{"compound": "Cu2S (001) surface", "space_group": "No. 96", "system": "7.8-Å-thick slab", "method": "HSE06", "E_vac − E_VBM [eV]": 5.4}
{"compound": "BiPt2La2Sb", "space_group": "No. 115", "method": "MACE-MPA-0+D3(BJ) (machine-learned potential)", "V/N [A^3/atom]": 26}
{"compound": "In2PN", "space_group": "No. 115", "method": "PBE+D3(BJ)", "remark": "doubtful: it includes the strain energy of another functional's geometry", "InP–InN mixing energy (F-43m endmembers as reference) [meV/atom]": 140.1}
{"compound": "zinc-blende BeTe (110) surface", "system": "13.9-Å-thick slab", "method": "HSE06@PBE", "theoretical band gap [eV]": 2.2, "measured": "bulk BeTe (zinc blende, F-43m): band gap = 2.8 eV (300 K, indirect, optical reflection)"}
{"compound": "AlGaIn2N4", "space_group": "No. 82", "method": "PET-MAD-S 1.6 (machine-learned potential)", "V/N [A^3/atom]": 13}
{"compound": "Cr2CO", "space_group": "No. 187", "method": "AM05", "remark": "doubtful", "N(E) within ~0.2 eV of EF [states/eV per atom]": 0.778, "⟨vF⟩ [10⁵ m/s]": 3.510}
{"compound": "ordered GaTe0.25Se0.75", "space_group": "No. 156", "method": "PBE+D3", "remark": "doubtful: it includes the strain energy of another functional's geometry", "formation enthalpy [eV/atom]": -0.5}
{"compound": "Ga4AlAs5", "space_group": "R3m", "system": "Si substituting for Ga (site 4 of 4), 1 in 16", "method": "PET-OMat-S (machine-learned potential)", "energy of substitution [eV]": 0.9}
{"compound": "rock-salt BiLu (001) surface", "system": "15.5-Å-thick slab", "method": "PBEsol", "WF [eV]": 4.1}
{"compound": "1T-TiSe2", "space_group": "P-3m1", "system": "neutral Se vacancy, under -3.6% of biaxial strain in the (0001) plane, 27-atom cell", "method": "PBE+D3(BJ)", "N(E) within ~0.4 eV of EF [states/eV per atom]": 0.440}
{"compound": "zinc-blende SnC", "method": "PET-OMat-S (machine-learned potential)", "highest Gamma-point phonon wavenumber of the calculated cell [1/cm]": 618.3}
{"compound": "wurtzite MgTe (10-10) surface", "system": "11.9-Å-thick slab", "method": "LDA", "remark": "doubtful: it includes the strain energy of another functional's geometry", "surface energy γ [J/m²]": 0.4}
{"compound": "ordered In0.5Al0.5N (11-20) surface", "space_group": "No. 156", "system": "6.7-Å-thick slab", "method": "HSE06@PBE", "theoretical Eg^dir [eV]": 2.073, "measured": "In0.5Al0.5N (alloy, wurtzite, P63mc): optical gap = 2.56 eV (film, sputtered on sapphire, degenerate n-type 10^20-10^21 cm-3, Burstein-Moss shifted)"}
{"compound": "CoNiSi4", "space_group": "Pmmn", "system": "neutral Co vacancy, 24-atom cell, from the pure elements", "method": "MACE-MPA-0 (machine-learned potential)", "E_form [eV]": 2.8}
{"compound": "NiLiO6I", "space_group": "No. 149", "method": "PBE", "V/N [A^3/atom]": 11}
{"compound": "AlIn2N3", "space_group": "No. 156", "system": "neutral In vacancy (site 2 of 2), simulation box of 24 atoms", "method": "r²SCAN", "average outward relaxation of the first-neighbor shell around the defect [Å]": 0.130, "greatest distance moved by any host atom [Å]": 0.183}